Calculated properties

crystal	space group	system	method	remark	result
B2NP	P-6m2	-	rev-vdW-DF2	-	energy of formation 0.1 eV/atom
lead bismuth zirconium oxide PbBi2ZrO6	R3, #146	-	MACE-MPA-0+D3(BJ) (machine-learned potential)	without LO-TO splitting	top optical phonon 558 cm-1
CuZnSSe	P3m1, #156	ε_biax = +2% in the (10-10) plane, all other strains zero	SevenNet-l3i5 (machine-learned potential)	-	energy relative to the unstrained cell 7.283 meV/atom; mean in-plane stress, positive in tension 2.746 GPa
Ta3Nb4TiC4	P3m1	-	MACE-MPA-0 (machine-learned potential)	-	elastic constant C44 64.23 GPa
InAlPSb	Pmm2	on the lattice of InGaPSb	DFT-PBEsol	-	shear modulus (Hill average) 29.34 GPa; Young's modulus (Hill average) 75.85 GPa; Poisson's ratio (Hill average) 0.293; longitudinal speed of sound in a polycrystal 4.688 km/s; transverse speed of sound in a polycrystal 2.538 km/s
Ge5SiN8	I-4	+2% biaxial strain in the (001) plane	DFT-r2SCAN	doubtful	hole mass (harmonic mean over directions) 1.504 m_e
Heusler MnNi2Ge	Fm-3m, #225	at 7.5 GPa	SCAN	-	theoretical band gap 0.0 eV
Cu-Pd-Sn compound Cu2PdSn	P21/m, #11	ε_biax = +1% in the (001) plane	DFT-PBEsol	-	density of states within about 0.2 eV of the Fermi level 0.349 states/eV per atom; energy relative to the unstrained cell 1.427 meV/atom; mean in-plane stress, positive in tension 1.757 GPa